Calculated properties

N_Ru defect 3.0 Å below the Ru(10-10) surface, N moves off-site on relaxation
functional: rev-vdW-DF2
signed vertical distance of N above the clean slab's top atoms: -3.73 angstrom
N displacement from the ideal lattice site: 1.77 angstrom
shortest N–Ru distance: 1.97 angstrom
Bader effective charge of N: -0.95 e
largest atomic displacement in the host lattice: 0.13 angstrom

TS geometry for migration of atomic nitrogen into Mo(110), the most weakly bound atom of an adsorbed layer of 5.3 N atoms/nm² (3 per cell), with the others left on the surface, between its most stable site up to 2.15 Å deep and that 2.15 to 4.3 Å deep
functional: rev-vdW-DF2
signed vertical distance of N above the clean slab's top atoms: -2.59 angstrom
shortest N–Mo distance: 1.94 angstrom
distance from N to its nearest N neighbor in the adlayer: 3.94 angstrom
Bader effective charge of N: -1.34 e